Calculated properties

When oxygen vacancy near the a-Al2O3/a-SiO2 interface (0.5 Å into the amorphous SiO2 from interface 1, at a site bonded to 1 Al + 1 Si) is calculated with HSE06 (remark: one site in one model), the total spin magnetization in charge state +2 is 0.00 μ_B and the min. Si-Al distance across vacancy (charge state +2) is 4.39 Å.